{"formula": "C-for-Si substitutional defect at the coincidence heterointerface between C54 TiSi₂(001) and Ta-terminated WC-type TaN(0001)", "case": "most stable site, one solute atom per 1.38 nm², matched at 7:19 surface cells, rotated by 4.2°, TaN strained by -1.2% and -1.8%, with a the shortest axis and c the longest", "xc": "r2SCAN", "remark": "an idealized interface, with no sites tried inside the TaN; the host has moments that may be an artifact", "solute-to-nearest-Si distance for the C solute [Å]": 2.04, "solute-to-nearest-Ti distance for the C solute [Å]": 2.25, "solute-to-nearest-Ta distance for the C solute [Å]": 2.42, "Bader charge on the C solute atom [e]": -2.10, "Voronoi volume of the C solute [Å³]": 11.1}